RPBE gives an isolated Ta adatom at the A-type step (square microfacet) of Os(0001) (remark: the same calculation in r2SCAN+rVV10 missed its lab check on barriers) a hopping activation energy on the upper side of the step, on the terrace of 0.573 eV, a migration barrier along the step bottom, by hopping of 1.143 eV, a downhill hopping barrier across the step, from the upper edge of 1.147 eV, a ΔEES for the hopping mechanism, ETS(descent) − ETS(terrace) of 0.704 eV, a push-out barrier for step descent, from the upper edge of 0.853 eV and an Ehrlich–Schwoebel barrier for exchange (step-descent saddle energy minus terrace saddle energy) of 0.410 eV.

r²SCAN predicts that a Zn atom (bonded to 4 O and 1 H; to 5 O without the defect; 2.13 Å from the defect) at interstitial H (charge -1; as H on metal; nearest metals Zn at 1.5 Å, Zn at 1.8 Å, Zn at 2.1 Å, Zn at 2.7 Å and Zn at 3.1 Å) in amorphous InZnO_x (In/Zn = 1/3) (remark: such values missed their lab check; a learned potential made the glass; usually not the lowest form at this charge; the sign means little, as η is near 1) has a nuclear quadrupole coupling constant C_Q of ⁶⁷Zn of 24.6 MHz and an EFG tensor asymmetry of 0.92.

transition-state theory on r²SCAN+rVV10 predicts that a single Al adatom on monolayer 1T-HfSe2 (remark: this method missed its lab check on barriers; may depend on the cell and k-mesh) has a hop frequency per pathway in the easiest direction at 25 °C of 3.7e+09 s⁻¹, a hop frequency per pathway in the easiest direction at 100 °C of 1.4e+10 s⁻¹ and a hop frequency per pathway in the easiest direction at 250 °C of 6.7e+10 s⁻¹.

r²SCAN+rVV10 predicts that a surface Si atom (bonded to 4 Ni and Si, and to N of the adsorbate; 0.2 Å above the adsorbate-free surface's top heavy atom) beside intact adsorbed Ta(NMe2)5 on bare (010) surface of NiSi (space group Pnma, b < a and b < c) (coverage 0.44 × 10¹⁴ cm⁻²) (remark: the thin slab distorts; the surface is metastable, as it has a lower form; at best metastable, as a reacted form is lower) has a shortest Si-Ni bond distance of 2.28 angstrom, a largest bonded Si–Ni distance of 2.48 angstrom, a bonded Si–Si distance of 2.53 angstrom and a Si–N bond length to the adsorbate of 1.98 angstrom.

harmonic transition-state theory on rev-vdW-DF2 gives the reaction Ru(CH3)Cp(CO)2* → Ru(cyclo[CCHCHCHCH])(CH3)(CO)2* + H* on Ru(0001) (remark: this method missed its lab check on barriers; a ligand is bound by another atom than usual; an adsorbate's ring lies on the surface, and has nearly left its metal; it probably has a faster way to split) a base-10 logarithm of the per-site reverse rate constant in s⁻¹ at 300 °C and unit coverages of -2.7.

DD-PBE0 on HSE06 geometries gives Ti on Hf's site next to interstitial H in HfZrO4 in Pc (polar orthorhombic phase, Hf and Zr in alternate (001) planes, charge -2, spin 1/2, about C1 symmetry, nucleus: Hf with 1 H at 1.98 Å and 7 O at 2.06 to 2.49 Å, 3.61 Å from the atom with the most spin) (remark: hardly checked against measurements for such a metal; the isotropic part lacks core polarization) an A_iso(¹⁷⁷Hf) of 0.40 MHz and an axial part (A∥ − A_iso)/2 of the ¹⁷⁷Hf hyperfine tensor of 0.09 MHz.

RPBE on r²SCAN geometries gives Os diffusion by exchange with a vacancy in molybdenum mononitride (MoN) in Pnma, #62 (substituting for Mo, with an Mo vacancy partner, cell setting b < c < a, rich conditions bounded by the elemental phases or by spontaneous vacancy formation, other compounds neglected) (remark: the same calculation in r2SCAN missed its lab check; the perfect host can distort, which makes this less sure; diffusion in real samples may be far faster) a Mo-rich activation energy for diffusion via equilibrium vacancies of 3.05 eV and a N-rich activation energy for diffusion via equilibrium vacancies of 2.62 eV.

r²SCAN gives Si on Hf's site in amorphous Hf41Si11N48 (mean over sites) (remark: not checked against measurements; a learned potential made the glass) a formation energy of the substitutional atom, bulk Si and Hf references of 2.76 eV.